Computed values

At the DFT-r2SCAN level, BeZnGe2As4 (I-4) shows an elastic tensor component C11 of 121 GPa, an elastic tensor component C12 of 49.4 GPa, an elastic tensor component C13 of 49.3 GPa, an elastic tensor component C33 of 123 GPa, an elastic tensor component C44 of 63.3 GPa and an elastic tensor component C66 of 62.9 GPa.
At the DFT-r2SCAN level, Cd₂BeO₃ (Cmc2₁) shows an elastic tensor component C44 of 55.5 GPa, an elastic tensor component C55 of 43.1 GPa and an elastic tensor component C66 of 31.8 GPa.
According to r²SCAN+rVV10 and r²SCAN, MgIn₂Te₂Se₂ (C2) has an elastic tensor component C46 of -0.3 GPa.
According to r²SCAN+rVV10 and r²SCAN, AgInTe2 (Pna21) has an elastic tensor component C44 of 11.4 GPa, an elastic tensor component C55 of 10.7 GPa and an elastic tensor component C66 of 12.8 GPa.
According to DFT-r2SCAN, ZnS (P3m1) has an elastic tensor component C11 of 130 GPa, an elastic tensor component C12 of 59.6 GPa, an elastic tensor component C13 of 45.4 GPa, an elastic tensor component C33 of 147 GPa, an elastic tensor component C44 of 30.7 GPa and an elastic tensor component C14 of 4.4 GPa.
At the r²SCAN+rVV10 and r²SCAN level, In₇Te₁₀ (R32) shows an elastic tensor component C11 of 33.0 GPa, an elastic tensor component C12 of 11.1 GPa, an elastic tensor component C13 of 12.1 GPa, an elastic tensor component C33 of 46.9 GPa, an elastic tensor component C44 of 12.3 GPa and an elastic tensor component C14 of -1.4 GPa.
According to DFT-r2SCAN, Sr₂MgHfS₅ (Cmc2₁) has an elastic tensor component C44 of 28.0 GPa, an elastic tensor component C55 of 23.7 GPa and an elastic tensor component C66 of 32.2 GPa.
According to r²SCAN+rVV10 and r²SCAN, RbB5O6(OH)4·2H2O (Aea2) has an elastic tensor component C44 of 10.1 GPa, an elastic tensor component C55 of 2.6 GPa and an elastic tensor component C66 of 5.1 GPa.
At the DFT-r2SCAN level, CaAl₂Sb₂O₇ (R32) shows an elastic tensor component C11 of 140 GPa, an elastic tensor component C12 of 70.7 GPa, an elastic tensor component C13 of 22.6 GPa, an elastic tensor component C33 of 118 GPa, an elastic tensor component C44 of 17.3 GPa and an elastic tensor component C14 of 1.7 GPa.
According to DFT-r2SCAN, melilite-type Na₂LiBe₂F₇ has an elastic tensor component C11 of 68.4 GPa, an elastic tensor component C12 of 38.5 GPa, an elastic tensor component C13 of 24.5 GPa, an elastic tensor component C33 of 71.4 GPa, an elastic tensor component C44 of 10.8 GPa and an elastic tensor component C66 of 27.1 GPa.
At the r²SCAN+U and HSE06 level, Sr₈V₆O₁₉ (C2) shows an elastic tensor component C11 of 271 GPa, an elastic tensor component C12 of 80.0 GPa, an elastic tensor component C13 of 80.8 GPa, an elastic tensor component C22 of 249 GPa, an elastic tensor component C23 of 79.8 GPa and an elastic tensor component C33 of 270 GPa.
At the DFT-r2SCAN level, PtAlTaO₆ (P4₂nm) shows an elastic tensor component C11 of 318 GPa, an elastic tensor component C12 of 236 GPa, an elastic tensor component C13 of 167 GPa, an elastic tensor component C33 of 465 GPa, an elastic tensor component C44 of 115 GPa and an elastic tensor component C66 of 231 GPa.